Simulation summary

At the HSE06 level, Ca₂V₃O₈ (#12) (remark: the magnetic order is undecided) shows a largest atomic magnetic moment of 0.79 μB, a μ_0M_s of 0.22 T and a lowest energy among non-FM spin configurations, referenced to FM of 0.0 meV per magnetic atom.
At the r2SCAN+rVV10 level, MgZn₈P₂Se₆ (#44) shows a computed energy gap of 1.69 eV.
At the PBEsol level, Y₂NiGa (#38) shows a bulk modulus K of 72 GPa.
According to r2SCAN, GdHf₁₆V(CN₂)₉N₁₈ (#143) (remark: the magnetic order is undecided) has a magnetic moment per atom of 0.11 Bohr magnetons per atom.
According to r2SCAN+U, ordered Sr₂.₅Ca₀.₅Fe₂O₆ (#38) has a volume of 13.7 A^3/atom.
According to r2SCAN+rVV10, Rb₄Tl₂PbHg₈CdS₁₆ (#22) has a heat of formation of -0.53 eV/atom.
At the r2SCAN level, Sc₄SeS₂ (#166) shows a density of 3.87 g/cc, a ΔE vs. competing phases of 33 meV per atom, a cohesive energy of 5.23 eV/atom and a total DOS at the Fermi energy of 0.46 per eV per atom.
At the r2SCAN+rVV10 level, CuAlSi₂TeSe₅ (#3) shows a heat of formation of -0.50 eV/atom.